First-principles data

monoclinic CuNb$_{2}$ (P2$_{1}$/m, No. 11) by r2SCAN -> average distance from the Nb site to its 14 nearest neighbors 2.961 Å